Li2Tl (Cmcm) by r2SCAN meta-GGA -> net magnetization 0.00 μB/atom
trirutile MgTa2O6(100)/rhombohedral B(10-11) interface by r2SCAN+rVV10 -> shortest nearest-neighbor distance across the interface 1.46 angstrom
Ta1 W1 (Fd-3m) by r2SCAN meta-GGA -> E_f -0.07 eV atom⁻¹
Cmc21 SrBi2Ta2O9(110) on F-43m VFeSb(110), fit 2 by r2SCAN+rVV10 with HSE06 band edges -> VBO (SrBi2Ta2O9 − VFeSb) -2.93 eV, CBO (SrBi2Ta2O9 − VFeSb) -0.642 eV